DFT results

1. tetragonal Bi2Sb4O8BrCl in I4/mmm: r2SCAN conduction-band effective mass 0.30 m_0
2. orthorhombic CaSnS2 in Imma: mBEEF (remark: doubtful: the gap is so narrow that the bands may be inverted) conduction-band effective mass 0.08 m_0
3. RbCdCl2Br in P4/mmm, -1% uniaxial strain along [001]: LDA conduction-band effective mass 0.19 m_0
4. K4Na2AsBi in P-6m2: HSE06 conduction-band effective mass 0.10 m_0
5. monoclinic C4H4N8 in P21/c, at 0.5 GPa: rVV10 conduction-band effective mass 1.60 m_0
6. rhombohedral PbLaZnNbO6 in R3: PBEsol (remark: doubtful) conduction-band effective mass 1.36 m_0
7. orthorhombic Ba2ZnO3 in Immm, +2% uniaxial strain along [100], other dimensions held: PBEsol+D3(BJ) conduction-band effective mass 0.56 m_0
8. orthorhombic CS2 in Pnma: mTASK (remark: doubtful) conduction-band effective mass 1.77 m_0
9. LaTaO4 in Pbca, +2.4% biaxial strain in the (001) plane: LDA conduction-band effective mass 0.73 m_0
10. monoclinic C6H5N3OSe in P21, at 6 GPa: HSE06+D3(BJ) conduction-band effective mass 3.04 m_0
11. C4H5N3Se in P-1: SOGGA11 conduction-band effective mass 2.85 m_0
12. RbLiMoO4 in P31c, +0.5% biaxial strain in the (0001) plane: r2SCAN (remark: doubtful) conduction-band effective mass 4.38 m_0
13. C18H12N4 in P-1, at 0.5 GPa: MVS conduction-band effective mass 1.45 m_0
14. LiScRhSb in F-43m: PBEsol conduction-band effective mass 0.51 m_0
15. triclinic C8H8OS2 in P-1: r2SCAN+D3(BJ) (remark: doubtful) conduction-band effective mass 4.46 m_0
16. triclinic Ge6H16O4P2 in P-1: HSE06+D3(BJ) (remark: doubtful) conduction-band effective mass 0.61 m_0
17. hexagonal RbIrS2 in P63/mmc: SCAN conduction-band effective mass 0.39 m_0
18. SnAt2 in R-3m: LDA conduction-band effective mass 0.16 m_0
19. PbCdZnSe3 in P3m1: TASK conduction-band effective mass 0.74 m_0
20. monoclinic C6H7NO3 in P21/m: HISS conduction-band effective mass 2.57 m_0
21. monoclinic V2O5 in C2/c, on the lattice of Ta2O5: r2SCAN conduction-band effective mass 1.99 m_0
22. monoclinic MgPb3S4 in C2/m, -1% biaxial strain in the (001) plane: r2SCAN conduction-band effective mass 0.26 m_0
23. rhombohedral Ca3TeO6 in R-3: HSE12s conduction-band effective mass 0.46 m_0
24. triclinic C6H6In2F2O4 in P-1, at 1 GPa: rVV10 conduction-band effective mass 0.95 m_0
25. Pb2CdSnS4 in R-3m: r2SCAN (remark: doubtful) conduction-band effective mass 0.19 m_0
26. orthorhombic AlPb2NbO6 in Amm2: AM05 (remark: doubtful) conduction-band effective mass 1.15 m_0
27. wurtz-stannite AgCd2GaS4, -4.5% biaxial strain in the (001) plane, other dimensions held: TASK conduction-band effective mass 0.22 m_0
28. monoclinic C8H18N2O4 in C2/m: r2SCAN+D3(BJ) conduction-band effective mass 2.13 m_0
29. Bi2Ge2O7 in Fd-3m: HSE06 conduction-band effective mass 0.54 m_0
30. monoclinic CdHg3Mg4S2Se6 in Cm, +2% uniaxial strain along [010], other dimensions held: r2SCAN conduction-band effective mass 0.10 m_0
31. tetragonal HfV2WO10 in P4, at 10 GPa: MS-PBEl (remark: doubtful) conduction-band effective mass 1.44 m_0
32. rhombohedral RbNa2Au3BiP in R3m: r2SCAN (remark: doubtful) conduction-band effective mass 0.24 m_0